an As dangling bond (backed by two Ga and one As) with added F near the interface of Al2O3 on As-terminated GaAs(001), 1.2 Å into the GaAs from interface 2, the lower As-terminated (001) face of GaAs against Al2O3 by HSE06 hybrid DFT (remark: one site in one model; the passivant doesn't stay bonded at the defect; the defect moves or rebonds away from this site; this method missed its lab check) -> isotropic As-75 hyperfine coupling constant of the atom with the largest spin density, charge state -1 125.4 MHz
a Si dangling bond (backed by three N) with As in place of the Si near the interface of Si3N4 on the polar faces of Al0.25Ga0.75N, 5.1 Å into the amorphous Si3N4 from interface 2, the N face, (000-1), of Al0.25Ga0.75N against Si3N4 by HSE06 hybrid DFT (remark: one site in one model; this method missed its lab check) -> isotropic As-75 hyperfine coupling constant of the atom with the largest spin density, charge state -1 -9.8 MHz
near-interface V_In in a pseudomorphic In0.5Ga0.5As/InP(001) heterostructure, in In0.5Ga0.5As, 2.2 Å from interface 1, bonded to 4 As atoms by HSE06 hybrid DFT (remark: one site in one model; this method missed its lab check) -> isotropic As-75 hyperfine coupling constant of the atom with the largest spin density, charge state -2 223.3 MHz
Ga vacancy near the Al2O3/As-terminated In0.5Ga0.5As(001) interface, 8.4 Å into In0.5Ga0.5As from interface 2, lower As-terminated (001) In0.5Ga0.5As against Al2O3, site bonded to 4 As by HSE06 hybrid DFT (remark: one site in one model; this method missed its lab check) -> isotropic As-75 hyperfine coupling constant of the atom with the largest spin density, charge state -1 136.0 MHz